DFT results

Task: estimate the r2SCAN+rVV10 result for Cl2 adsorbed on fluorinated rutile SnO2(110), with 4.7 terminal F and 4.7 bridging F per nm² (coverage 0.78 per nm², intact) (remark: the gap nearly closes, so it's sensitive to the cell and method).
Answer: net Bader charge on the adsorbate 0.03 e and vacuum level shift on adsorption -0.10 eV

Task: estimate the RPBE on r2SCAN+rVV10 geometries result for a short-circuited CoSi2(001)/Hf0.5Zr0.5O2(001)/CoSi2(001) capacitor with a ferroelectric Pca2_1 film and Si-terminated electrodes (8 cation planes thick, ordered alloy, fluorite-type CoSi2 strained to fit the film, abrupt single-domain model, polarization counted from cubic fluorite, with 1 O added for each outermost cation at its top interface, polarized toward the top interface) (remark: not checked against measurements; the electrode is strained by up to 5.1%; an electrode reconstructed; includes any change in the interface's reconstruction).
Answer: energy change from the stoichiometric interface (relative to O2 at 0 K, uncorrected) -3.75 eV per O added